Calculated properties

With rev-vdW-DF2, we obtain for an ordered monolayer of the thiol C6H5F9S (R-SH → RS* + H*, R = 1H,1H,2H,2H-perfluorohexyl, H* on a surface anion) on bare (10-10) surface of AlN (3.24 × 10¹⁴ molecules/cm², 1 per cell) (remark: this kind of calculation missed its lab check; such changes were mostly too negative) a work function shift ΔΦ on coating (vacuum-level step, excluding band bending) of 0.62 eV.